Simulation summary

Formula  System  Theory  Remark  Shift of the vacuum level from the unmodified surface (against the potential deep in the slab) [eV]
Si(111), with one Cl on each top Si atom, after replacing 2.6 Cl per nm² by F  1.15 nm² cell  RPBE//r2SCAN+rVV10  r2SCAN+rVV10 missed its lab check on level shifts  0.21
initially bare HfO2(-111) (monoclinic phase) + 5.3 HCl/nm² adsorbed  lateral cell area of 1.31 nm²  r2SCAN+rVV10  a rebuilt layer, which a real surface needn't reach  0.66
NH2/NH-bearing a-Si3N4 in a rearranged geometry after 1.7 NH2 → F substitutions per nm²  lateral cell area of 1.16 nm²  HSE06//r2SCAN+rVV10  one patch of a glass that a learned potential made  0.44